Simulation summary

Compound; Space group; Functional; Plasma frequency [eV]; Rms Fermi velocity [×10⁵ m/s]; Resistivity times mean free path [×10⁻¹⁶ Ω m²]; Lowest plasma frequency [eV]; Highest plasma frequency [eV]; Resistivity times mean free path along best axis [×10⁻¹⁶ Ω m²]
hexagonal Ti-Pt-Ga compound TiPtGa; #194; r²SCAN; 3.51; 4.10; 17.9; 3.31; 3.60; 17.8
LiEuUF8; I-4; r2SCAN+U; 0.11; 0.07; 320; 0.10; 0.11; 320